First-principles data

- orthorhombic CaHfO3 (Pnma), (010) surface, ending in CaO over O, from the bulk band edges: r2SCAN meta-GGA electron affinity χ -0.13 eV
- hexagonal Ga₂S₃(101̄0) surface, Ga termination above Ga₃S₆, from the bulk band edges: HSE06 hybrid DFT electron affinity χ 3.56 eV
- stillwellite-type CaBPO₅(011̄2) surface, BO₂ termination above O, from the bulk band edges: r2SCAN meta-GGA electron affinity χ 2.14 eV
- Cs₃B₆H₁₂Se₄Br(101̄0) surface (P6₃mc, no. 186), 2 H termination above Se, B, half a plane of H, B₂H₂ and Se, from the bulk band edges: HSE06 hybrid DFT electron affinity χ 1.54 eV
- ordered Mg₀.₂₅Cd₀.₅Zn₀.₂₅Te(110) surface (I4̄, no. 82), CdZnTe₂ termination above Te, from the bulk band edges: r2SCAN+rVV10 electron affinity χ 3.98 eV
- mullite-type Bi₂Al₄O₉(010) surface, Bi (out of BiAl) termination above 2 O, Al (out of BiAl), O, O, Al₂O, O, O, BiAl, 2 O, 2 O, BiAl and O, from the bulk band edges: r2SCAN meta-GGA electron affinity χ 2.53 eV
- SrO₂(201) surface (Pnma, no. 62), O termination above Sr, from the bulk band edges: HSE06 hybrid DFT electron affinity χ 0.41 eV
- TiP₂S₆(110) surface (Fdd2, no. 43), P termination above half a plane of S, 3 S and P, from the bulk band edges: HSE06 hybrid DFT electron affinity χ 4.25 eV
- zinkosite (ZnSO₄), (011)-oriented surface, half a plane of ZnO₂ termination above O, from the bulk band edges: r2SCAN meta-GGA electron affinity χ 3.74 eV
- Sr₂Cu(BO₃)₂(001) surface (P2₁/c, no. 14), half a plane of Cu termination above O, from the bulk band edges: r2SCAN meta-GGA electron affinity χ 3.47 eV
- C₂₀H₂₆O₁₆Zn₂(11̄0) surface (P1̄, no. 2), HO (out of CH₃O₂) termination above H₃O, from the bulk band edges: r2SCAN+rVV10 electron affinity χ 2.86 eV
- Ba2Gd2O5 (P4mm), (100) surface, ending in Gd2O3 over Ba2O2, from the bulk band edges: r2SCAN meta-GGA electron affinity χ 1.31 eV
- BaTi₂O₅(001) surface (C2/m, no. 12), half a plane of Ba termination above O, from the bulk band edges: r2SCAN meta-GGA electron affinity χ 2.19 eV
- YAsTe (Pnma), (001) surface, ending in Y over Te, from the bulk band edges: r2SCAN+rVV10 electron affinity χ 4.05 eV
- CaO2 (Pna21), (100) surface, ending in O over Ca, from the bulk band edges: r2SCAN meta-GGA electron affinity χ 0.86 eV
- KTlO2 (R-3m), (10-11) surface, ending in half a plane of K over O, from the bulk band edges: r2SCAN meta-GGA electron affinity χ 2.80 eV